First-principles data

Crystal & Symmetry & System & Method & Calculated direct band gap [eV] \\
\hline
AlYCaO4 & I4mm & - & DFT (PBEsol) & 4.069 \\
Nb2AgNaO6 & R3 & at 2 GPa & DFT (PBE) & 1.944 \\
ordered Sn0.75Ge0.25O2 & C2/m & -4.5% [100] uniaxial strain & HSE06@PBE & 2.376 \\
ZnCdSi2O6 & R3 & +1.5% [1-100] uniaxial strain & AM05 & 3.168 \\
WSnO5 & Pmm2 & - & HSE06@PBE & 3.394 \\
PbSiP2 & R3m & on the lattice of PbSiAs2 & vdW-DF-C09 & 0.453 \\
ZrFe2PbO6 & R3 & +2% [0001] uniaxial strain & DFT (PBE) & 0.898 \\
AlYO3 & R-3c & +1% isotropic strain within the (0001) plane & DFT (PBEsol) & 4.954 \\